* a-GeS2, one Xe atom, most stable site in a single supercell, center 3.11 Å from the nearest unperturbed host atom, shortest guest–host distance d(Xe–Ge) = 3.43 Å, static: r²SCAN+rVV10 (remark: a learned potential made the glass) Bader charge of Xe 0.03 e, largest displacement of an atom of the glass 0.36 Å, strain energy of the glass 0.11 eV